Simulation summary

Within HSE06, monoclinic intermetallic Pt10NiPd (C2/m) is found to have a calculated bandgap energy of 0.0 eV.

rhombohedral magnesium zirconium titanium oxide (Mg2ZrTiO6) (R3) was studied in PBEsol, where its effective mass of electrons equals 3.99 m_e.

monoclinic strontium silver gold oxide (Sr2AgAuO4) (C2/m) was studied in LDA, where its hole conductivity effective mass (directional harmonic mean) equals 0.711 m_e.

Within rVV10, C4Se6 (P21/c) is found to have a volume of 22 Å^3/atom.

triclinic intermetallic Pd2Au5AgHg (P-1) (ordered P-1 structure with 0% unlike-atom pairs) was studied in PBEsol, where its E_form equals -0.1 eV/atom.

C9H8INO2S (P-1) (at 6 GPa) was studied in PET-MAD-S 1.6+D3(BJ) (machine-learned potential), where its lowest Γ-point phonon frequency excluding acoustic modes (imaginary reported as negative) equals 60.63 cm⁻¹.

Within r²SCAN, hcp Al (shear strain of +5.4% between the [0001] and [11-20] directions) is found to have an average nearest-neighbor distance of 2.775 Å, a shortest Al–neighbor distance in the first coordination shell of 2.775 Å and a longest Al–X distance (X = first-shell neighbor) of 2.899 Å.

Within r²SCAN, Hf2VSi2Ge (Cmmm) is found to have an E_form of -0.3 eV/atom.

orthorhombic Mg2SbAs3 (Cmc21) was studied in GW (G₀W₀@PBEsol), where its calculated bandgap energy equals 1.0 eV.

Within HSE06, monoclinic Al2Se3S2 (Cm) (-2% [010] uniaxial strain) is found to have an effective mass of electrons of 0.60 m_e.

Within r²SCAN, rhombohedral Zn7S5Se2 (R-3m) (at p = 4 GPa) is found to have a N(E) within ~0.4 eV of E_F of 0.122 states/eV per atom.

orthorhombic CI2Se4 (Pna21) was studied in HSE06+D3, where its calculated minimum direct band gap equals 2.484 eV.

tetragonal intermetallic TaWCo6 (I4mm) was studied in LDA, where its N(E) within ~0.2 eV of E_F equals 1.161 states/eV per atom.

Within PBEsol, orthorhombic intermetallic TaW5Nb (Fmm2) is found to have a volume of 16 Å^3/atom.

Within PBEsol, rhombohedral CaSrNaKI6 (R3) is found to have a volume of 42 Å^3/atom.

rhombohedral intermetallic Au2InSn4 (R-3m) was studied in MS-PBEl (remark: doubtful), where its N(E) within ~0.2 eV of E_F equals 0.413 states/eV per atom.

tetragonal intermetallic Sc2AuIn (P4/mmm) was studied in PET-MAD-S 1.6 (machine-learned potential), where its volume equals 21 Å^3/atom.

Within r²SCAN, tetragonal intermetallic Mn7Sn (I4/mmm) (remark: not the ground state; doubtful) is found to have a magnetic moment per atom of 1.3 Bohr magnetons per atom.

monoclinic intermetallic Mo4WAl (C2/m) (biaxially strained by +1% in the (001) plane) was studied in r²SCAN, where its calculated bandgap energy equals 0.0 eV.

Within PBEsol, tetragonal intermetallic Hf3VCo4 (P4/mmm) (biaxially strained by -1% in the (001) plane) is found to have an out-of-plane strain normal to (001) of 1.572 %.

rhombohedral intermetallic ScCo2Ga4 (R-3m) (lattice fixed to that of ScIr2Ga4) was studied in rVV10, where its N(E) within ~0.2 eV of E_F equals 0.708 states/eV per atom.

Within PET-OMat-S (machine-learned potential), tetragonal intermetallic Nb5Mn (P4/mmm) is found to have a lowest Γ-point phonon frequency excluding acoustic modes (imaginary reported as negative) of 54.61 cm⁻¹.

rhombohedral TiSHCl (R3m) was studied in HSE06+D3, where its unit-cell edge length a equals 3.240 Å, its lattice constant c equals 19.26 Å, its density ρ equals 3.310 g/cc, its average nearest-neighbor distance equals 2.168 Å, its shortest Ti–neighbor distance in the first coordination shell equals 1.871 Å and its longest Ti–X distance (X = first-shell neighbor) equals 1.871 Å.

CaMgW4O10 (Amm2) (on the lattice of CaMgV4O10) was studied in HSE06, where its calculated bandgap energy equals 0.0 eV.